| compound | space group | system | theory | remark | ionization energy [eV] | measured |
|---|---|---|---|---|---|---|
| (11-20) Cd2PCl surface | R3m, No. 160 | 10.8 Å thick film | HSE06+D3(BJ) | - | 5.34 | - |
| Zn6TeS2Se3 | C2 | (100) surface, 6.0 Å film | RPBE | - | 5.32 | - |
| (11-20) Sn2GeSeTe2 surface | P3m1, No. 156 | 8.7 Å thick film | r²SCAN | - | 4.89 | - |
| GeSSe | P3m1 | sheet, 1 layer | PBE+D3(BJ) | doubtful | 5.57 | - |
| (11-20) ordered Ge0.75Si0.25 surface | P3m1, No. 156 | H-passivated thin film, t = 9.9 Å | GGA-PBE | - | 4.59 | - |
| (11-20) wurtzite GaAs surface | P6_3mc, No. 186 | 8.0 Å thick film | PBE+D4 | - | 5.03 | GaAs (F-43m): ionisation energy 5.5 eV (photoemission threshold) |
| (11-20) NaYAsBr surface | R3m, No. 160 | 12.4 Å thick film | HSE06@PBE | - | 4.59 | - |
| (110) ordered Sn0.5Si0.5O2 surface | I4_1/amd, No. 141 | 11.6 Å thick film | HSE06@PBE | - | 9.26 | - |
| AlN | - | (001) film, about 10 Å thick | GGA-PBEsol | - | 4.85 | - |
| Sn3CGe2 | P3m1 | (11-20) surface, 4.1 Å film | GGA-PBE | - | 4.49 | - |
| (010) ordered Sc0.5Ga0.5N surface | Pmc2_1, No. 26 | 5.9 Å thick film | GGA-PBE | - | 3.76 | - |
| HgS | - | (110) surface slab, ≈10 Å thick, S → Se substitution at the outermost S sites | HSE06@PBE | - | 5.77 | - |
| alpha-cristobalite SiO2 | P41212 | (001) surface, 8.9 Å film | GGA-PBE | - | 8.15 | SiO2 (amorphous): ionisation energy 9.4 eV |
| CsRbO2 | Imm2 | (100) surface, 8.4 Å film | GGA-PBE | - | 1.89 | - |
| (11-20) Al3NPAs surface | P3m1, No. 156 | 5.5 Å thick film | r²SCAN | - | 5.44 | - |
| ordered InSe0.5S0.5 | P3m1, No. 156 | two-dimensional crystal, thickness of 4 layers | PBE+D3(BJ) | doubtful | 5.48 | - |